## low-density amorphous structure of InGaZnO$_4$ at 5.24 grams per cubic centimetre, In atom (with a share of the trapped electrons; neighbours O at 2.08, 2.30, 2.40 and 2.42 Å; nearest metal Zn at 2.78 Å; 4.0 Å from the defect) at interstitial H (charge -1; as a hydroxyl; nearest metals Ga at 2.4 Å, Zn at 2.5 Å, Ga at 2.6 Å, Zn at 2.6 Å and Zn at 3.0 Å)
LAK on r²SCAN geometries results
remark: such values missed their lab check, which had only other elements; a learned potential made the glass; metals trap two of the electrons, and in HSE06 such forms are almost never as stable as charge +1; includes a lasting rearrangement of the glass
indium-115 quadrupolar coupling C_Q: -461 MHz
η$_Q$: 0.47